Computed values

crystal  case  functional  remark  E_des of the etch product [eV]
(110) ZnF2  reaction Zn(TMEDA)* + 2 F* → Zn vacancy + ZnF2(TMEDA)(g) (TMEDA = tetramethylethylenediamine) at a top Zn atom (originally bonded to 5 F), lateral cell area of 1.65 nm²  RPBE//r2SCAN+rVV10  not checked against measurements  1.02
(-111)-oriented β-ZrF4 surface  reaction Zr(CH3)* + 3 F* → Zr vacancy + ZrF3(CH3)(g) at a top Zr atom (originally bonded to 6 F), lateral cell area of 1.80 nm²  r2SCAN+rVV10  not checked against measurements  2.63
AlF3/α-AlF3(01-12) with one AlF3 unit added  reaction AlCl3* → AlCl3(g) at the added Al atom (originally bonded to 5 F), lateral cell area of 1.92 nm²  r2SCAN+rVV10  not checked against measurements; a state may be metastable  2.88
surface-fluorinated β-Ga2O3(010), 11.6 F nm⁻²  reaction Ga(hfac)* + 2 F* → Ga vacancy + GaF2(hfac)(g) at a top Ga atom (originally bonded to 3 F and 2 O), lateral cell area of 1.37 nm²  rev-vdW-DF2//r2SCAN+rVV10  not checked against measurements; a state may be metastable; the surface is metastable, as it has a lower form  3.73
F-terminated wurtzite ZnO(10-10) with 11.9 F/nm²  reaction Zn(PEt3)2* + 2 F* → Zn vacancy + ZnF2(PEt3)2(g) at a top Zn atom (originally bonded to 4 F and 1 O), lateral cell area of 1.34 nm²  HSE06-D3(BJ)//r2SCAN+rVV10  not checked against measurements; a state may be metastable; crowded by its periodic images; the surface is metastable, as it has a lower form  3.60
(10-14) NiCl2  reaction Ni(OH)2* → Ni vacancy + Ni(OH)2(g) at a top Ni atom (originally bonded to 5 Cl), lateral cell area of 1.44 nm²  r2SCAN+rVV10  not checked against measurements  4.40
(100) HfF4  reaction Hf(Me2amd)2* + 2 F* → Hf vacancy + HfF2(Me2amd)2(g) (Me2amd = N,N'-dimethylacetamidinate) at a top Hf atom (originally bonded to 6 F), lateral cell area of 1.52 nm²  ωB97M-V//r2SCAN+rVV10  not checked against measurements; a state may be metastable  4.64
(10-14) MgCl2  reaction Mg(PMe3)2* + 2 Cl* → Mg vacancy + MgCl2(PMe3)2(g) at a top Mg atom (originally bonded to 5 Cl), lateral cell area of 1.56 nm²  HSE06-D3(BJ)//r2SCAN+rVV10  not checked against measurements; a state may be metastable  2.82
fluorinated α-Al2O3(0001), with 15.3 F per nm²  reaction Al(C2H5)3* → Al vacancy + Al(C2H5)3(g) at a top Al atom (originally bonded to 3 O and 3 F), 1.37 nm² cell  RPBE//r2SCAN+rVV10  not checked against measurements  -0.76
(110) MgF2  reaction Mg(CH3)2* → Mg vacancy + Mg(CH3)2(g) at a top Mg atom (originally bonded to 5 F), lateral cell area of 1.58 nm²  rev-vdW-DF2//r2SCAN+rVV10  not checked against measurements  2.51
chlorine-terminated m-HfO2(-111) with a Cl surface density of 9.2 nm⁻²  reaction Hf(NMe2)2* + 2 Cl* → Hf vacancy + HfCl2(NMe2)2(g) at a top Hf atom (originally bonded to 4 O and 3 Cl), lateral cell area of 1.31 nm²  r2SCAN+rVV10  not checked against measurements; includes the strain of a crowded layer; may include a rearrangement of the surface  1.79
(111) SrF2  reaction Sr(Me2amd)2* → Sr vacancy + Sr(Me2amd)2(g) (Me2amd = N,N'-dimethylacetamidinate) at a top Sr atom (originally bonded to 7 F), lateral cell area of 1.29 nm²  ωB97M-V//r2SCAN+rVV10  not checked against measurements  5.04
fluorinated (110) surface of rutile SnO2 bearing 9.3 F atoms per nm²  reaction Sn(hfac)* + 3 F* → Sn vacancy + SnF3(hfac)(g) at a top Sn atom (originally bonded to 5 O and 1 F), lateral cell area of 1.29 nm²  r2SCAN+rVV10  not checked against measurements; sensitive to the slab's thickness  5.46
(10-14) surface of CoCl2 with one extra CoCl2 unit  reaction Co(py)* + 2 Cl* → CoCl2(py)(g) (py = pyridine) at the added Co atom (originally bonded to 4 Cl), lateral cell area of 1.49 nm²  rev-vdW-DF2//r2SCAN+rVV10  not checked against measurements  1.87
hexacoordinate site on the (01-12) face of GaF3  reaction Ga(hfac)2* + F* → Ga vacancy + GaF(hfac)2(g) at a top Ga atom (originally bonded to 6 F), lateral cell area of 2.01 nm²  ωB97M-V//r2SCAN+rVV10  not checked against measurements; a state may be metastable  4.31
F-covered monoclinic ZrO2(-111), 18.0 F atoms/nm²  reaction Zr(acac)3* + F* → Zr vacancy + ZrF(acac)3(g) at a top Zr atom (originally bonded to already come out onto the surface, 6.4 Å from its site, and has 6 F), reconstructed surface, 1.33 nm² cell  RPBE//r2SCAN+rVV10  not checked against measurements; includes a rearrangement of the surface; the surface has many rebuilt forms, and lower ones may exist; the surface is metastable, as it has a lower form  -0.53